DFT results

MoCu3 in Pmmn, on the lattice of MoNi3
functional: HISS
density of states within about 0.2 eV of the Fermi level: 0.389 states/eV per atom

MgZn5O6 in P-3m1, +1% uniaxial strain along [0001], other dimensions held
functional: hybrid DFT (HSE06)
calculated band gap: 3.05 eV